formula  symmetry  system  method  remark  surface energy [J/m²]
Y₂Ni₁₅Cu₂  R3̄m, #166  (101̄1) slab  r2SCAN  -  2.04
NbSi₁₅B₈P₈  C2, #5  (2 0 3̄) slab  r2SCAN  may be polar  1.70
YRh₁₆Pt₇  Cm, #8  (1 1 0) slab  r2SCAN  -  2.22
WB₄  P6₃/mmc, #194  (202̄1) slab  r2SCAN  -  3.04
Sc₂TiN₃  Immm, #71  (0 0 1) slab  r2SCAN  -  1.37
HfZr₁₅O₃₂  I4̄2m, #121  (0 0 1) slab  r2SCAN  -  1.41
CaSmAlO₄  I4mm, #107  (0 0 1) slab  r2SCAN  may be polar  1.45
CaCu₃MnRu₃O₁₂  R3̄, #148  (31̄2̄1) slab  r2SCAN  -  1.62
SrGeSe₂  Pmc2₁, #26  (1 0 0) slab  r²SCAN+rVV10  -  0.55
TiZn₁₆Ge₁₅As₈P₂₄  P1, #1  (1 1 0) slab  r2SCAN  -  0.87
Mg₃SeS₂  Cc, #9  (1 0 1) slab  r²SCAN+rVV10  -  0.72
MnSi₁₅N₃₂  R3̄, #148  (32̄1̄2) slab  r2SCAN  -  3.13
CdAs₂  I4₁22, #98  (4 1 1) slab  r2SCAN  -  0.55
NpRuGa₂  P2₁/m, #11  (1 2 1̄) slab  r2SCAN  -  1.27
La2Zn3Ga5  Ibam  (130) surface  r2SCAN  -  1.06
BaCu₃Al₂  Cmcm, #63  (1 2 0) slab  r2SCAN  -  1.04
Lu3Pd4  R-3  (10-10) surface  r²SCAN+rVV10  -  1.59
Fe₅Ir₇  Cmmm, #65  (0 1 0) slab  r2SCAN  -  2.82
Ta₃Ru₄Cu  Im3̄m, #229  (2 1 1) slab  r2SCAN  -  2.85
HfAsSe  Immm, #71  (0 1 1) slab  r²SCAN+rVV10  -  0.74
TmFe₆Sn₆  P6/mmm, #191  (112̄0) slab  r2SCAN  -  1.08
Hf2IrN2  I4/mmm  (110) surface  PBEsol  -  1.75
LuMg₄Al₃Cr₄S₁₆  P2/m, #10  (1 0 1̄) slab  r2SCAN  -  1.06
B33 TiNi  -  (1 1 1) slab, NM calculation  r2SCAN  -  2.09
MgTa₂N₃  P6₃/mcm, #193  (213̄0) slab  r2SCAN  -  2.54
MgAl₁₀O₁₆  R3m, #160  (101̄1) slab  r2SCAN  may be polar  1.75
NiRhGe2  Pmc21  (011) surface, no spin  r2SCAN  -  1.55
Ti₂NbPd  P4/mmm, #123  (1 0 3) slab  r2SCAN  -  2.09
VGa₁₅Bi₈P₈  C2, #5  (0 2 1) slab  r²SCAN+rVV10  -  0.76
B27 YCu  -  (0 1 2) slab  r2SCAN  -  1.28
chalcopyrite GaAlAs₂  -  (1 0 1) slab  r2SCAN  -  1.05
Rb3Nb(O2)4  I-42m  (101) surface  r2SCAN  may be polar  0.53